Relaxed structures from a DFT study of Lu on Hf's site next to Sn on Hf's site in HfO2 (P21/c)

They can include metastable forms and reference structures, such as a clean host or a free molecule. Learned potentials proposed many of the starting structures, and made any amorphous part.

A periodic cell (Hf46LuO96Sn, charge +1, net moment 2 μB), relaxed in HSE06:
144
Lattice="-4.2463 10.3485 -5.2284 4.2463 10.3485 5.2284 11.134 -5.1742 -5.2284" pbc="T T T"
Hf 7.749 7.613 -8.986
O 6.242 6.46 -7.987
O 6.633 3.831 -7.793
O 6.71 9.065 -7.726
O 8.46 1.7 -7.076
O 8.676 6.827 -7.133
O 3.411 6.87 -7.053
Hf 5.086 2.776 -6.76
Hf 5.126 7.944 -6.744
Hf -0.01 7.989 -6.746
Hf 7.309 0.196 -6.318
Lu 7.329 5.265 -6.306
Hf 2.218 5.384 -6.321
Hf 7.332 10.543 -6.312
Hf 2.223 10.553 -6.31
O 9.056 -0.859 -6.034
O 3.926 4.285 -6.023
O 3.933 9.45 -6.02
O 9.022 9.368 -6.012
O -1.197 9.498 -6.008
O 9.417 4.206 -5.943
O 10.92 -3.807 -5.357
O 10.931 1.466 -5.377
O 5.773 11.669 -5.35
O 10.883 11.69 -5.354
O 5.752 1.298 -5.347
O 0.651 6.509 -5.348
O 5.743 6.507 -5.309
O 10.931 6.576 -5.336
O 0.647 11.675 -5.337
O 6.21 3.777 -5.093
O 1.116 9.024 -5.089
O 6.256 9.014 -5.117
O 8.165 6.121 -4.46
O 8.096 11.227 -4.459
O 8.085 0.898 -4.448
O 2.954 6.04 -4.431
O -2.174 11.245 -4.353
O 2.97 11.221 -4.433
Hf 9.758 -0.21 -4.142
Hf 4.674 4.953 -4.139
Hf -0.453 10.138 -4.128
Hf 4.684 10.125 -4.145
Hf 9.782 10.11 -4.134
Hf 9.798 15.308 -4.129
Hf 9.786 4.999 -4.037
Hf 12.04 2.338 -3.659
Hf 6.886 2.361 -3.687
Hf 1.802 7.546 -3.715
Hf 6.896 7.53 -3.705
Hf 12.035 7.557 -3.698
Hf 1.802 12.722 -3.726
Hf 6.895 12.716 -3.71
Hf 11.96 12.711 -3.74
O 8.616 -1.691 -3.404
O 3.485 3.46 -3.4
O 8.582 3.505 -3.378
O -1.682 8.642 -3.438
O 3.488 8.643 -3.412
O 8.596 8.659 -3.377
O -1.625 13.841 -3.401
O 3.502 13.808 -3.421
O 8.576 13.83 -3.41
O 0.198 6.407 -2.751
O 10.456 1.235 -2.734
O 5.325 1.254 -2.721
O 5.331 6.425 -2.717
O 10.481 6.444 -2.693
O 0.216 11.612 -2.73
O 5.322 11.601 -2.734
O 10.429 11.565 -2.739
O 5.328 16.786 -2.721
O 5.808 -1.258 -2.489
O 0.685 3.925 -2.507
O 5.802 3.914 -2.49
O 10.922 3.906 -2.454
O 5.803 9.085 -2.501
O 10.929 9.072 -2.5
O 0.723 14.294 -2.509
O 5.806 14.267 -2.5
O 0.652 9.052 -2.448
O 2.508 1.717 -1.791
O 7.651 1.69 -1.816
O 12.793 1.667 -1.827
O 2.524 6.879 -1.833
O 7.661 6.851 -1.832
O 12.794 6.877 -1.826
O 7.637 12.032 -1.834
O 2.52 12.076 -1.826
O 2.521 17.262 -1.813
Sn -0.92 7.821 -1.698
Hf -0.893 2.816 -1.548
Hf 4.235 2.797 -1.523
Hf 9.346 2.806 -1.506
Hf 4.235 7.979 -1.527
Hf 9.348 7.974 -1.513
Hf 4.249 13.147 -1.536
Hf -0.761 13.221 -1.523
Hf 1.325 0.215 -1.091
Hf 1.359 5.397 -1.095
Hf 6.455 5.386 -1.084
Hf 11.598 5.396 -1.065
Hf 1.342 10.598 -1.105
Hf 6.454 10.554 -1.086
Hf 1.362 15.774 -1.085
O 3.051 4.302 -0.796
O 8.166 4.288 -0.779
O 13.299 4.289 -0.783
O 8.157 9.449 -0.775
O 3.041 9.474 -0.803
O 3.06 14.655 -0.818
O 4.886 6.509 -0.115
O 10.017 6.503 -0.099
O 4.886 11.674 -0.119
O 5.362 3.843 0.115
O 10.482 3.843 0.125
O 0.225 3.902 0.104
O 5.358 9.017 0.113
O 10.49 9.013 0.121
O 0.262 14.242 0.112
O 5.368 14.182 0.106
O 0.238 19.385 0.093
O 0.345 9.198 0.285
O 2.07 6.048 0.792
O 7.203 6.06 0.8
O 12.345 6.071 0.797
O 2.088 11.239 0.786
O 7.201 11.229 0.799
O 2.089 16.413 0.787
Hf 3.803 4.971 1.08
Hf 8.922 4.966 1.093
Hf 3.794 10.144 1.078
Hf 8.913 10.135 1.092
Hf 3.795 15.295 1.054
Hf 11.143 7.547 1.536
Hf 6.026 7.555 1.523
Hf 6.024 12.723 1.53
O 2.585 8.654 1.823
O 7.731 8.651 1.834
O 2.613 13.818 1.803
O 4.452 6.445 2.496
O 4.451 11.609 2.494
O 4.917 9.106 2.724
Hf 3.355 7.987 3.695

A periodic cell (Hf46LuO96Sn, net moment 1 μB), relaxed in HSE06:
144
Lattice="-4.2463 10.3485 -5.2284 4.2463 10.3485 5.2284 11.134 -5.1742 -5.2284" pbc="T T T"
Hf 7.793 7.553 -8.92
O 6.188 6.457 -7.994
O 6.654 3.852 -7.792
O 6.685 9.092 -7.726
O 8.471 1.7 -7.074
O 8.58 6.922 -7.094
O 3.399 6.884 -7.043
Hf 5.109 2.795 -6.758
Hf -0.018 7.974 -6.751
Hf 5.133 7.952 -6.747
Hf 7.32 0.199 -6.312
Lu 7.377 5.347 -6.328
Hf 2.22 5.387 -6.317
Hf 2.22 10.554 -6.307
Hf 7.335 10.552 -6.31
O 9.061 -0.866 -6.028
O 3.931 4.296 -6.029
O -1.193 9.479 -6.032
O 3.932 9.455 -6.017
O 9.058 9.479 -6.025
O 9.439 4.203 -5.937
O 10.909 -3.828 -5.356
O 10.931 1.446 -5.377
O 10.882 11.694 -5.351
O 5.758 1.3 -5.348
O 0.648 6.507 -5.346
O 5.744 6.523 -5.304
O 10.908 6.556 -5.325
O 0.646 11.679 -5.344
O 5.766 11.674 -5.344
O 6.218 3.782 -5.098
O 1.115 9.021 -5.09
O 6.261 9.021 -5.113
O 8.09 0.889 -4.444
O 2.957 6.039 -4.429
O 8.127 6.056 -4.376
O -2.164 11.229 -4.446
O 2.963 11.221 -4.428
O 8.082 11.231 -4.435
Hf 9.779 -0.224 -4.135
Hf 4.692 4.957 -4.149
Hf -0.465 10.138 -4.143
Hf 4.682 10.13 -4.145
Hf 9.785 10.122 -4.138
Hf 9.804 15.314 -4.133
Hf 9.79 4.996 -4.02
Hf 12.036 2.344 -3.666
Hf 6.895 2.362 -3.696
Hf 1.801 7.543 -3.713
Hf 6.899 7.529 -3.702
Hf 12.03 7.563 -3.701
Hf 1.781 12.722 -3.71
Hf 6.899 12.724 -3.7
Hf 11.964 12.716 -3.741
O 8.603 -1.688 -3.403
O 3.493 3.464 -3.412
O 8.601 3.474 -3.382
O -1.677 8.642 -3.436
O 3.488 8.641 -3.411
O 8.611 8.641 -3.398
O -1.623 13.836 -3.434
O 3.495 13.806 -3.42
O 8.586 13.832 -3.408
O 0.199 6.396 -2.751
O 10.455 1.249 -2.736
O 5.328 1.254 -2.727
O 5.328 6.426 -2.713
O 10.479 6.451 -2.685
O 0.219 11.59 -2.737
O 5.325 11.603 -2.73
O 10.437 11.58 -2.736
O 5.326 16.781 -2.722
O 5.799 -1.258 -2.488
O 0.689 3.917 -2.503
O 5.809 3.917 -2.493
O 5.801 9.09 -2.501
O 10.93 9.081 -2.49
O 0.692 14.271 -2.507
O 5.801 14.269 -2.495
O 10.921 3.916 -2.448
O 0.657 9.038 -2.449
O 2.522 1.715 -1.82
O 7.645 1.695 -1.809
O 12.776 1.701 -1.82
O 2.52 6.877 -1.827
O 7.642 6.885 -1.801
O 12.792 6.882 -1.819
O 2.522 12.065 -1.825
O 7.639 12.053 -1.818
O 2.511 17.24 -1.816
Sn -0.905 7.815 -1.696
Hf -0.884 2.808 -1.529
Hf 4.24 2.801 -1.532
Hf 9.347 2.801 -1.505
Hf 4.231 7.981 -1.526
Hf 9.35 7.979 -1.511
Hf 4.241 13.146 -1.536
Hf -0.895 13.163 -1.533
Hf 1.334 0.225 -1.098
Hf 1.359 5.38 -1.084
Hf 6.455 5.391 -1.083
Hf 11.598 5.402 -1.06
Hf 1.322 10.596 -1.103
Hf 6.458 10.561 -1.089
Hf 1.329 15.741 -1.088
O 3.062 4.305 -0.803
O 8.172 4.3 -0.79
O 13.297 4.294 -0.787
O 3.032 9.473 -0.802
O 8.169 9.469 -0.789
O 3.046 14.644 -0.814
O 4.884 6.513 -0.111
O 10.01 6.508 -0.097
O 4.887 11.677 -0.12
O 5.368 3.844 0.113
O 10.481 3.845 0.131
O 0.234 3.883 0.117
O 5.357 9.02 0.109
O 10.488 9.014 0.124
O 0.247 14.227 0.126
O 5.362 14.186 0.106
O 0.239 19.379 0.085
O 0.324 9.18 0.269
O 2.071 6.046 0.802
O 7.195 6.049 0.807
O 12.333 6.065 0.804
O 2.087 11.249 0.782
O 7.199 11.223 0.799
O 2.08 16.405 0.787
Hf 3.81 4.963 1.089
Hf 8.917 4.964 1.094
Hf 3.79 10.146 1.074
Hf 8.914 10.136 1.092
Hf 3.784 15.291 1.056
Hf 11.142 7.549 1.541
Hf 6.019 7.551 1.526
Hf 6.027 12.726 1.525
O 7.733 8.636 1.818
O 2.583 8.659 1.818
O 2.613 13.817 1.814
O 4.442 6.438 2.5
O 4.452 11.61 2.49
O 4.914 9.098 2.714
Hf 3.353 7.992 3.695

A periodic cell (Hf46LuO96Sn, charge -1), relaxed in HSE06:
144
Lattice="-4.2463 10.3485 -5.2284 4.2463 10.3485 5.2284 11.134 -5.1742 -5.2284" pbc="T T T"
Hf 7.787 7.554 -8.92
O 6.173 6.465 -8.009
O 6.632 3.848 -7.802
O 6.683 9.103 -7.73
O 8.49 1.683 -7.078
O 8.555 6.953 -7.085
O 3.394 6.884 -7.04
Hf 5.103 2.796 -6.761
Hf -0.017 7.977 -6.75
Hf 5.135 7.953 -6.748
Hf 7.329 0.201 -6.318
Lu 7.373 5.336 -6.328
Hf 2.211 5.386 -6.315
Hf 2.22 10.557 -6.306
Hf 7.345 10.57 -6.324
O 9.054 -0.88 -6.018
O 9.203 4.224 -5.986
O 3.916 4.295 -6.031
O -1.189 9.482 -6.032
O 3.93 9.454 -6.017
O 9.07 9.493 -6.037
O 10.907 -3.831 -5.359
O 5.759 1.297 -5.353
O 10.901 1.406 -5.37
O 0.638 6.509 -5.342
O 5.716 6.53 -5.293
O 10.912 6.53 -5.333
O 0.646 11.679 -5.34
O 5.766 11.674 -5.349
O 10.89 11.689 -5.346
O 6.186 3.779 -5.094
O 1.116 9.02 -5.092
O 6.266 9.021 -5.119
O 8.084 0.884 -4.443
O 2.94 6.036 -4.423
O 8.133 6.06 -4.369
O -2.168 11.226 -4.436
O 2.965 11.22 -4.429
O 8.081 11.229 -4.433
Hf 9.789 -0.212 -4.134
Hf 9.821 4.935 -4.13
Hf 4.683 4.963 -4.149
Hf -0.467 10.131 -4.134
Hf 4.684 10.121 -4.148
Hf 9.79 10.122 -4.142
Hf 9.797 15.312 -4.139
Hf 6.895 2.365 -3.702
Hf 12.04 2.404 -3.699
Hf 1.78 7.543 -3.7
Hf 6.91 7.514 -3.713
Hf 12.03 7.547 -3.701
Hf 1.774 12.71 -3.695
Hf 6.892 12.719 -3.704
Hf 11.982 12.717 -3.727
O 8.601 -1.686 -3.402
O 3.491 3.464 -3.409
O 8.607 3.457 -3.391
O -1.664 8.63 -3.439
O 3.484 8.638 -3.411
O 8.613 8.643 -3.405
O -1.621 13.831 -3.44
O 3.488 13.804 -3.415
O 8.571 13.834 -3.412
O 5.327 1.254 -2.728
O 10.462 1.261 -2.74
O 0.186 6.421 -2.729
O 5.328 6.421 -2.709
O 10.478 6.431 -2.711
O 0.21 11.583 -2.728
O 5.323 11.599 -2.733
O 10.438 11.578 -2.735
O 5.325 16.778 -2.724
O 5.8 -1.257 -2.488
O 0.686 3.924 -2.5
O 5.809 3.916 -2.49
O 10.922 3.911 -2.463
O 0.649 9.048 -2.461
O 5.802 9.09 -2.504
O 10.933 9.079 -2.494
O 0.689 14.268 -2.505
O 5.792 14.265 -2.495
O 2.523 1.718 -1.815
O 7.644 1.694 -1.812
O 12.777 1.725 -1.809
O 2.521 6.884 -1.822
O 7.635 6.892 -1.795
O 12.787 6.881 -1.816
O 2.515 12.052 -1.817
O 7.637 12.05 -1.821
O 2.517 17.236 -1.813
Sn -0.925 7.903 -1.6
Hf -0.888 2.81 -1.526
Hf 4.239 2.806 -1.526
Hf 9.352 2.801 -1.521
Hf 4.24 7.978 -1.529
Hf 9.356 7.967 -1.526
Hf 4.225 13.138 -1.53
Hf -0.896 13.152 -1.537
Hf 1.336 0.224 -1.093
Hf 1.341 5.397 -1.083
Hf 6.457 5.388 -1.082
Hf 11.585 5.397 -1.081
Hf 1.317 10.543 -1.059
Hf 6.462 10.556 -1.092
Hf 1.329 15.735 -1.086
O 3.057 4.312 -0.807
O 8.169 4.294 -0.789
O 13.3 4.302 -0.796
O 3.067 9.479 -0.8
O 8.177 9.468 -0.795
O 3.046 14.642 -0.805
O 4.888 6.513 -0.108
O 10.005 6.5 -0.107
O 4.902 11.679 -0.12
O 5.363 3.843 0.117
O 10.48 3.842 0.124
O 0.234 3.877 0.116
O 5.377 9.017 0.111
O 10.489 9.005 0.121
O 0.244 14.208 0.124
O 5.357 14.189 0.114
O 0.241 19.378 0.088
O 0.375 9.101 0.231
O 7.197 6.044 0.81
O 2.069 6.059 0.795
O 12.324 6.062 0.796
O 7.206 11.222 0.799
O 2.117 11.261 0.794
O 2.076 16.398 0.785
Hf 3.798 4.968 1.085
Hf 8.916 4.957 1.093
Hf 3.805 10.144 1.08
Hf 8.92 10.133 1.087
Hf 3.782 15.304 1.076
Hf 6.021 7.549 1.53
Hf 11.148 7.547 1.538
Hf 6.029 12.728 1.526
O 2.641 8.644 1.825
O 7.74 8.631 1.816
O 2.608 13.825 1.824
O 4.449 6.434 2.503
O 4.459 11.613 2.493
O 4.944 9.1 2.722
Hf 3.357 7.989 3.698

A periodic cell (Hf46LuO96Sn, charge +1, net moment 2 μB), relaxed in DD-r2SCAN (22% exact exchange):
144
Lattice="-4.2408 10.328 -5.2028 4.2408 10.328 5.2028 11.0645 -5.164 -5.2028" pbc="T T T"
Hf 7.683 7.599 -8.95
O 6.183 6.443 -7.949
O 6.577 3.821 -7.763
O 6.662 9.042 -7.69
O 8.578 6.864 -7.052
O 8.374 1.712 -7.029
O 3.357 6.877 -7.002
Hf 5.039 2.769 -6.727
Hf 5.085 7.918 -6.71
Hf -0.029 7.971 -6.71
Hf 7.248 0.191 -6.29
Lu 7.287 5.23 -6.274
Hf 2.184 5.372 -6.289
Hf 2.189 10.527 -6.277
Hf 7.272 10.511 -6.274
O 9.012 -0.828 -6.028
O 3.9 4.302 -6.015
O 3.91 9.45 -6.009
O 8.972 9.359 -6
O -1.19 9.508 -6.005
O 9.301 4.23 -5.945
O 10.839 -3.794 -5.331
O 5.698 1.296 -5.317
O 10.855 1.521 -5.336
O 0.621 6.5 -5.312
O 5.692 6.495 -5.277
O 10.857 6.549 -5.316
O 5.719 11.646 -5.317
O 0.619 11.657 -5.309
O 10.806 11.661 -5.321
O 6.158 3.763 -5.071
O 1.096 9.005 -5.058
O 6.214 8.991 -5.095
O 8.014 0.873 -4.409
O 2.904 6.009 -4.386
O 8.084 6.073 -4.394
O 2.92 11.172 -4.386
O 8.023 11.176 -4.413
O -2.201 11.197 -4.318
Hf 9.694 -0.207 -4.118
Hf 4.638 4.949 -4.122
Hf 9.713 4.975 -4.055
Hf -0.472 10.127 -4.111
Hf 4.646 10.106 -4.123
Hf 9.722 10.088 -4.115
Hf 9.736 15.282 -4.111
Hf 6.834 2.357 -3.671
Hf 1.77 7.532 -3.688
Hf 6.844 7.516 -3.685
Hf 11.955 7.537 -3.68
Hf 1.78 12.706 -3.716
Hf 6.846 12.692 -3.694
Hf 11.883 12.683 -3.724
Hf 11.985 2.321 -3.616
O -1.67 8.598 -3.456
O 8.577 -1.708 -3.409
O 3.472 3.431 -3.406
O 8.548 3.462 -3.383
O 3.47 8.602 -3.413
O 8.558 8.615 -3.381
O -1.607 13.785 -3.408
O 3.495 13.755 -3.431
O 8.536 13.78 -3.417
O 5.28 1.248 -2.703
O 10.392 1.219 -2.707
O 0.166 6.401 -2.721
O 5.284 6.41 -2.698
O 10.407 6.419 -2.687
O 10.354 11.536 -2.72
O 0.201 11.592 -2.72
O 5.277 11.575 -2.714
O 5.285 16.751 -2.702
O 5.778 -1.254 -2.478
O 0.676 3.925 -2.5
O 5.771 3.91 -2.484
O 10.87 3.892 -2.461
O 5.771 9.07 -2.495
O 10.875 9.053 -2.497
O 5.777 14.243 -2.496
O 0.723 14.269 -2.507
O 0.631 9.04 -2.412
O 2.47 1.742 -1.765
O 7.588 1.707 -1.784
O 12.719 1.675 -1.784
O 2.486 6.895 -1.798
O 7.59 6.871 -1.79
O 12.703 6.889 -1.798
O 7.571 12.034 -1.804
O 2.485 12.093 -1.795
O 2.483 17.256 -1.779
Sn -0.956 7.831 -1.685
Hf -0.898 2.809 -1.544
Hf 4.206 2.792 -1.519
Hf 9.296 2.795 -1.503
Hf 4.213 7.96 -1.521
Hf 9.297 7.951 -1.508
Hf 4.231 13.123 -1.529
Hf -0.748 13.194 -1.518
Hf 1.315 0.216 -1.086
Hf 1.338 5.393 -1.089
Hf 6.417 5.372 -1.079
Hf 11.53 5.377 -1.069
Hf 6.416 10.529 -1.082
Hf 1.351 10.584 -1.119
Hf 1.354 15.738 -1.082
O 3.044 4.323 -0.819
O 8.139 4.304 -0.8
O 13.246 4.303 -0.806
O 3.063 9.496 -0.831
O 8.133 9.457 -0.794
O 3.064 14.655 -0.838
O 4.853 6.498 -0.108
O 9.958 6.49 -0.098
O 4.853 11.657 -0.112
O 5.339 3.833 0.105
O 10.438 3.831 0.113
O 0.225 3.902 0.099
O 5.343 8.994 0.11
O 10.444 8.99 0.114
O 0.269 14.203 0.103
O 5.348 14.155 0.101
O 0.241 19.342 0.086
O 0.465 9.182 0.317
O 2.041 6.002 0.81
O 7.149 6.017 0.822
O 12.267 6.037 0.807
O 2.048 11.165 0.81
O 7.148 11.181 0.817
O 2.06 16.351 0.804
Hf 3.789 4.963 1.072
Hf 8.883 4.96 1.085
Hf 3.789 10.121 1.075
Hf 8.871 10.117 1.087
Hf 3.779 15.271 1.054
Hf 5.999 7.541 1.516
Hf 11.089 7.533 1.527
Hf 5.994 12.703 1.52
O 2.615 8.599 1.8
O 7.718 8.604 1.802
O 2.621 13.755 1.764
O 4.432 6.426 2.491
O 4.426 11.583 2.484
O 4.917 9.09 2.707
Hf 3.359 7.968 3.682

A periodic cell (Hf46LuO96Sn, net moment 1 μB), relaxed in DD-r2SCAN (22% exact exchange):
144
Lattice="-4.2408 10.328 -5.2028 4.2408 10.328 5.2028 11.0645 -5.164 -5.2028" pbc="T T T"
Hf 7.723 7.543 -8.876
O 6.128 6.438 -7.955
O 6.6 3.84 -7.765
O 6.636 9.07 -7.692
O 8.386 1.708 -7.031
O 3.348 6.889 -6.992
O 8.498 6.934 -7.039
Hf 5.064 2.787 -6.726
Hf 5.094 7.922 -6.712
Hf -0.037 7.955 -6.714
Hf 7.258 0.192 -6.286
Lu 7.35 5.306 -6.301
Hf 2.189 5.375 -6.284
Hf 2.19 10.527 -6.275
Hf 7.276 10.518 -6.272
O 9.017 -0.835 -6.022
O 3.906 4.311 -6.021
O -1.185 9.49 -6.027
O 3.911 9.453 -6.005
O 9.013 9.478 -6.018
O 9.328 4.214 -5.926
O 10.834 -3.813 -5.327
O 5.706 1.297 -5.318
O 10.86 1.504 -5.334
O 0.62 6.496 -5.309
O 5.697 6.507 -5.273
O 10.841 6.527 -5.309
O 0.621 11.659 -5.316
O 5.714 11.651 -5.31
O 10.809 11.667 -5.318
O 6.172 3.768 -5.079
O 1.097 9.001 -5.058
O 6.22 8.997 -5.093
O 8.021 0.866 -4.407
O 2.911 6.008 -4.385
O -2.185 11.184 -4.404
O 2.917 11.173 -4.382
O 8.01 11.176 -4.388
O 8.058 6.019 -4.326
Hf 9.714 -0.222 -4.111
Hf 4.66 4.952 -4.133
Hf -0.477 10.125 -4.123
Hf 4.646 10.109 -4.124
Hf 9.727 10.099 -4.12
Hf 9.743 15.287 -4.115
Hf 9.718 4.968 -4.041
Hf 6.845 2.359 -3.681
Hf 1.772 7.527 -3.684
Hf 6.85 7.514 -3.687
Hf 11.951 7.542 -3.686
Hf 1.763 12.707 -3.701
Hf 6.852 12.698 -3.684
Hf 11.888 12.687 -3.726
Hf 11.986 2.32 -3.618
O -1.664 8.598 -3.454
O 8.565 -1.706 -3.408
O 3.482 3.433 -3.419
O 8.564 3.436 -3.381
O 3.471 8.6 -3.412
O 8.575 8.596 -3.405
O -1.604 13.777 -3.443
O 3.491 13.756 -3.428
O 8.547 13.78 -3.416
O 5.286 1.247 -2.71
O 10.392 1.232 -2.707
O 0.168 6.39 -2.719
O 5.286 6.41 -2.695
O 10.41 6.425 -2.681
O 10.363 11.549 -2.719
O 0.213 11.569 -2.728
O 5.283 11.577 -2.711
O 5.284 16.745 -2.703
O 5.77 -1.256 -2.477
O 0.682 3.917 -2.495
O 5.78 3.912 -2.489
O 10.869 3.901 -2.455
O 5.773 9.073 -2.497
O 10.877 9.06 -2.488
O 0.691 14.244 -2.504
O 5.776 14.245 -2.492
O 0.639 9.026 -2.41
O 2.485 1.739 -1.792
O 7.585 1.71 -1.779
O 12.702 1.711 -1.772
O 2.486 6.89 -1.792
O 7.579 6.897 -1.77
O 12.704 6.891 -1.792
O 2.495 12.08 -1.797
O 7.576 12.054 -1.788
O 2.477 17.23 -1.783
Sn -0.944 7.823 -1.682
Hf -0.887 2.801 -1.524
Hf 4.214 2.795 -1.528
Hf 9.298 2.79 -1.501
Hf 4.213 7.96 -1.519
Hf 9.301 7.953 -1.509
Hf -0.892 13.127 -1.53
Hf 4.228 13.123 -1.529
Hf 1.323 0.224 -1.094
Hf 1.34 5.375 -1.076
Hf 6.42 5.376 -1.081
Hf 11.532 5.382 -1.066
Hf 6.423 10.536 -1.086
Hf 1.338 10.586 -1.119
Hf 1.321 15.701 -1.085
O 3.057 4.325 -0.826
O 8.145 4.313 -0.809
O 13.247 4.309 -0.811
O 3.059 9.495 -0.831
O 8.145 9.472 -0.809
O 3.052 14.642 -0.833
O 4.854 6.5 -0.105
O 9.953 6.493 -0.097
O 4.858 11.659 -0.113
O 5.348 3.834 0.101
O 10.438 3.833 0.118
O 0.234 3.885 0.113
O 5.346 8.996 0.105
O 10.444 8.989 0.117
O 0.251 14.185 0.115
O 5.345 14.158 0.101
O 0.245 19.337 0.077
O 0.468 9.172 0.317
O 2.046 5.996 0.823
O 7.146 6.009 0.823
O 12.256 6.029 0.813
O 2.054 11.179 0.803
O 7.149 11.174 0.816
O 2.053 16.343 0.803
Hf 3.798 4.953 1.081
Hf 8.882 4.957 1.085
Hf 3.789 10.123 1.07
Hf 8.874 10.116 1.086
Hf 3.769 15.266 1.056
Hf 5.996 7.535 1.519
Hf 11.09 7.534 1.531
Hf 6.001 12.705 1.516
O 2.614 8.604 1.794
O 7.721 8.59 1.788
O 2.622 13.755 1.776
O 4.424 6.419 2.494
O 4.43 11.584 2.481
O 4.916 9.083 2.696
Hf 3.36 7.972 3.683

A periodic cell (Hf46LuO96Sn, charge -1), relaxed in DD-r2SCAN (22% exact exchange):
144
Lattice="-4.2408 10.328 -5.2028 4.2408 10.328 5.2028 11.0645 -5.164 -5.2028" pbc="T T T"
Hf 7.72 7.542 -8.876
O 6.112 6.45 -7.964
O 6.583 3.844 -7.767
O 6.633 9.088 -7.699
O 8.418 1.702 -7.023
O 3.342 6.891 -6.988
O 8.473 6.963 -7.028
Hf 5.061 2.789 -6.727
Hf 5.09 7.936 -6.716
Hf -0.036 7.958 -6.717
Hf 7.274 0.2 -6.288
Lu 7.314 5.325 -6.299
Hf 2.179 5.373 -6.284
Hf 2.187 10.534 -6.276
Hf 7.289 10.545 -6.293
O 9.007 -0.856 -6.009
O 9.152 4.238 -5.98
O 3.893 4.308 -6.02
O -1.187 9.483 -6.02
O 3.906 9.457 -6.006
O 9.024 9.497 -6.027
O 10.83 -3.823 -5.328
O 5.709 1.298 -5.322
O 10.821 1.401 -5.338
O 0.612 6.498 -5.31
O 5.666 6.52 -5.264
O 10.836 6.516 -5.303
O 0.618 11.658 -5.309
O 5.715 11.653 -5.317
O 10.814 11.667 -5.315
O 6.147 3.771 -5.074
O 1.101 9 -5.073
O 6.225 9.002 -5.1
O 8.016 0.863 -4.403
O 2.897 6.003 -4.382
O -2.188 11.18 -4.394
O 2.921 11.177 -4.389
O 8.014 11.186 -4.394
O 8.062 6.025 -4.329
Hf 9.732 -0.206 -4.116
Hf 9.759 4.929 -4.114
Hf 4.648 4.956 -4.128
Hf -0.476 10.113 -4.113
Hf 4.649 10.105 -4.127
Hf 9.732 10.107 -4.122
Hf 9.739 15.285 -4.119
Hf 6.848 2.365 -3.684
Hf 11.967 2.4 -3.682
Hf 1.757 7.532 -3.682
Hf 6.862 7.504 -3.696
Hf 11.957 7.534 -3.683
Hf 1.751 12.689 -3.678
Hf 6.845 12.697 -3.686
Hf 11.914 12.696 -3.707
O 8.562 -1.701 -3.404
O 3.477 3.436 -3.411
O 8.569 3.429 -3.394
O -1.649 8.591 -3.438
O 3.47 8.601 -3.412
O 8.575 8.606 -3.408
O -1.607 13.778 -3.444
O 3.475 13.756 -3.417
O 8.533 13.785 -3.415
O 5.285 1.25 -2.71
O 10.395 1.257 -2.72
O 0.167 6.409 -2.708
O 5.287 6.407 -2.692
O 10.411 6.416 -2.695
O 0.194 11.559 -2.709
O 5.281 11.574 -2.714
O 10.373 11.555 -2.716
O 5.283 16.743 -2.706
O 5.77 -1.252 -2.482
O 0.681 3.919 -2.493
O 5.778 3.911 -2.483
O 10.868 3.906 -2.46
O 0.644 9.033 -2.455
O 5.772 9.074 -2.498
O 10.878 9.064 -2.488
O 0.683 14.242 -2.498
O 5.762 14.239 -2.488
O 2.488 1.736 -1.787
O 7.585 1.713 -1.784
O 12.693 1.742 -1.782
O 2.488 6.891 -1.795
O 7.576 6.901 -1.768
O 12.703 6.889 -1.789
O 2.482 12.05 -1.79
O 7.578 12.048 -1.794
O 2.483 17.223 -1.786
Sn -0.922 7.889 -1.588
Hf -0.887 2.801 -1.519
Hf 4.214 2.798 -1.518
Hf 9.303 2.792 -1.515
Hf 9.307 7.949 -1.519
Hf 4.215 7.959 -1.521
Hf -0.895 13.122 -1.529
Hf 4.201 13.11 -1.522
Hf 1.323 0.22 -1.088
Hf 1.328 5.383 -1.078
Hf 6.42 5.375 -1.078
Hf 11.523 5.383 -1.077
Hf 1.306 10.52 -1.058
Hf 6.425 10.532 -1.087
Hf 1.317 15.701 -1.082
O 3.053 4.324 -0.822
O 8.141 4.307 -0.805
O 13.246 4.314 -0.812
O 3.062 9.481 -0.816
O 8.148 9.47 -0.81
O 3.043 14.635 -0.819
O 4.856 6.502 -0.103
O 9.949 6.49 -0.102
O 4.87 11.658 -0.115
O 5.343 3.833 0.111
O 10.435 3.833 0.117
O 0.239 3.864 0.11
O 5.355 8.996 0.105
O 10.443 8.986 0.114
O 0.248 14.176 0.117
O 5.336 14.159 0.108
O 0.246 19.336 0.083
O 0.372 9.069 0.212
O 2.045 6.024 0.81
O 7.148 6.011 0.824
O 12.251 6.029 0.81
O 2.091 11.216 0.808
O 7.157 11.179 0.814
O 2.052 16.344 0.8
Hf 3.783 4.96 1.08
Hf 8.877 4.951 1.088
Hf 3.789 10.126 1.075
Hf 8.88 10.116 1.081
Hf 3.768 15.277 1.073
Hf 5.993 7.537 1.521
Hf 11.095 7.536 1.529
Hf 6.001 12.705 1.518
O 2.645 8.605 1.796
O 7.721 8.594 1.788
O 2.615 13.776 1.796
O 4.427 6.419 2.495
O 4.436 11.588 2.486
O 4.932 9.085 2.704
Hf 3.352 7.969 3.68
